Computed values

HfTiSnO6 in P312 by DFT-HSE06 => density 7.143 g/cm³, mean distance to the nearest neighbour 1.987 Å, lattice constant a 5.159 Å, lattice constant c 4.449 Å, mean distance from Ti to its 6 nearest neighbours 1.960 Å, mean distance from Hf to its 6 nearest neighbours 2.066 Å
ReFePt in P3m1 by DFT-PBEsol (remark: not the ground state) => volume 13.5 Å³/atom